Simulation summary

With DFT-PBEsol, we obtain for Ni2NBr (space group P-4m2, no. 115) (at the lattice parameters of Ni2NCl) an average nearest-neighbor distance of 1.942 Å and a mean distance d_avg of the 4 nearest atoms from the Br site of 2.359 Å.

With DFT (LDA), we obtain for ZrIr4Hg (space group F-43m, no. 216) (at the lattice parameters of ZrIr4In) an average nearest-neighbor distance of 2.722 Å and a mean distance d_avg of the 16 nearest atoms from the Hg site of 3.057 Å.

With DFT-PBEsol, we obtain for KLaIrO4 (space group I4mm, no. 107) (+1.5% biaxial strain in (110), no Poisson relaxation) an average nearest-neighbor distance of 2.130 Å, a min. Ir–1NN distance of 1.989 Å and a first-shell Ir bond distance (max.) of 2.079 Å.

With DFT-PBEsol, we obtain for a two-dimensional crystal of Al2SeS (remark: doubtful) an average nearest-neighbor distance of 2.383 Å.

Calculations on 4H-SiC (-2.4% biaxial strain in (0001), no Poisson relaxation) with DFT-PBE yield an average nearest-neighbor distance of 1.859 Å, a min. Si–1NN distance of 1.858 Å and a first-shell Si bond distance (max.) of 1.890 Å.

Calculations on CaIn2Si2 (space group P4mm, no. 99) (uniaxial ε_[001] = +1.5%, ε⊥ = 0) with DFT-PBEsol yield an average nearest-neighbor distance of 2.789 Å, a min. Si–1NN distance of 2.694 Å and a first-shell Si bond distance (max.) of 3.180 Å.

With DFT-PBEsol, we obtain for ScY2Al3N6 (space group P3m1, no. 156) (at the lattice parameters of ScIn2Al3N6) an average nearest-neighbor distance of 1.963 Å and a mean distance d_avg of the 4 nearest atoms from the Y site of 2.148 Å.

Calculations on Sc2InN3 (space group I4/mmm, no. 139) (uniaxial ε_[001] = -2.25%, ε⊥ = 0) with DFT-PBE yield an average nearest-neighbor distance of 2.210 Å, a min. Sc–1NN distance of 2.176 Å and a first-shell Sc bond distance (max.) of 2.289 Å.